When Sc4GaC2Bi (P-6m2) is calculated with BEEF-vdW, the volume is 18.3 Å³ per atom.

We ran HSE06+D3 on TiCl2 (titanium(II) chloride) (Fmm2) (biaxially strained by +1% in the (010) plane, cell otherwise fixed) and found that its computed band gap is 1.33 eV.

We ran HSE06 hybrid DFT on beta-NiZn (Pm-3m) and found that its computed band gap is 0.00 eV.

When WRuCu intermetallic (I4mm) is calculated with AM05, the formation energy is 0.19 eV per atom.

We ran HSE06@PBE on Zn4InAlO7 (P63/mmc) (-0.8% uniaxial strain along [1-100]) and found that its computed band gap is 3.08 eV.

When CsCl-type PdIn (biaxially strained by +3.6% in the (110) plane, cell otherwise fixed) is calculated with optB86b-vdW, the density of states within about 0.2 eV of the Fermi level is 0.399 states/eV per atom, the mean Fermi velocity is 8.933 10⁵ m/s, the energy relative to the unstrained cell is 32.73 meV/atom and the mean in-plane stress, positive in tension is 7.455 GPa.

When Ta4VCo5 intermetallic (P4/mmm) is calculated with DFT (PBEsol), the volume is 13.2 Å³ per atom.

We ran DFT (PBEsol) on WMn4Al intermetallic (F-43m) (remark: doubtful) and found that its largest spin moment on one atom is 0.311 μB.

When hafnium zirconium palladium sulfide (HfZrPdS6) (P1) (biaxially strained by -1% in the (010) plane) is calculated with r2SCAN meta-GGA, the electron effective mass is 0.67 electron masses.

We ran DFT (PBEsol) on Sc4CSeS2 (Imma) (Imma ordering, 62% unlike pairs) and found that its formation energy is -1.62 eV per atom.

We ran r2SCAN meta-GGA on zirconium tungsten titanium carbide (Zr2WTi2C5) (R-3m) (R-3m ordering, 0% unlike pairs) and found that its volume is 11.3 Å³ per atom.

When y-YPS (biaxially strained by +1% in the (010) plane) is calculated with r2SCAN meta-GGA, the electron effective mass is 0.49 electron masses.

We ran r2SCAN meta-GGA on Ca3HfTiO7 (I4mm) and found that its electron effective mass is 0.71 electron masses.

We ran WC on lanthanum lithium cadmium arsenide (LaLiCdAs2) (P3m1) (biaxially strained by +0.75% in the (0001) plane) and found that its hole mass (harmonic mean over directions) is 0.226 m_e.

When AgAuSn intermetallic (F-43m) is calculated with WC, the formation energy is -0.08 eV per atom.

When Co2FeSi (Fm-3m) (+3% uniaxial strain along [111], other dimensions held) is calculated with PET-OMat-S (machine-learned potential), the energy relative to the unstrained cell is 9.605 meV/atom and the uniaxial stress, positive in tension is 8.936 GPa.